crystal	symmetry	system	method	remark	result
MgCdHgS3	P3m1	-	DFT (LDA)	without LO-TO splitting	top zone-centre optical mode 360 cm⁻¹
Ba$_{2}$ScTaO$_{6}$	No. 25	(010) in-plane biaxial strain of -2%	DFT-PBEsol	-	V/N 13.4 Å^3/atom
Ag6MnO4	P42/nmc	-	DFT-r2SCAN	-	largest single-site spin moment (m$_{max}$) 4.320 μ_B
RuMoCN	P3m1	-	DFT-r2SCAN	-	ΔE$_{f}$ 0.01 eV atom⁻¹
Rb$_{3}$MnF$_{6}$	No. 139	-	PET-OMat-S (machine-learned potential)	without LO-TO splitting	top zone-centre optical mode 559 cm⁻¹
Ru$_{3}$Pt	No. 187	(0001) in-plane biaxial strain of -1%	DFT-PBE	-	electronic density of states near the Fermi level (within about 0.2 eV) 1.034 states/eV per atom
orthorhombic MgSiN$_{2}$	No. 33	(010) in-plane biaxial strain of +1%	DFT-PBEsol	-	orientationally averaged effective hole mass (harmonic average) 1.415 mₑ; energy relative to the unstrained structure 1.780 meV/atom; average in-plane stress (σ$_{xx}$ + σ$_{yy}$)/2 (tensile > 0) 2.809 GPa
HfNbSi$_{2}$O$_{8}$	No. 3	ε = -3.6% along [100], all other strain components zero	DFT-r2SCAN	doubtful: the average over energy may be far from the value at the Fermi level itself, and can even change the other way	electronic density of states near the Fermi level (within about 0.4 eV) 0.306 states/eV per atom
Hf$_{3}$Ru$_{3}$BiAs$_{2}$	No. 143	(0001) in-plane biaxial strain of +3%	DFT-PBEsol	-	electronic density of states near the Fermi level (within about 0.2 eV) 0.637 states/eV per atom; energy relative to the unstrained structure 22.66 meV/atom; average in-plane stress (σ$_{xx}$ + σ$_{yy}$)/2 (tensile > 0) 6.442 GPa
Ca$_{2}$Ni$_{6}$P$_{5}$	No. 139	-	DFT-PBE	-	electronic density of states near the Fermi level (within about 0.4 eV) 0.553 states/eV per atom
HfWSiGe	No. 47	-	DFT-r2SCAN	-	electronic density of states near the Fermi level (within about 0.2 eV) 0.523 states/eV per atom; Fermi velocity averaged over the Fermi surface 5.667 10⁵ m/s
SnSiO4	Pmn21	+1% biaxial strain in the (001) plane	HSE06@PBE	-	computed direct gap E$_{g}$,dir 3.404 eV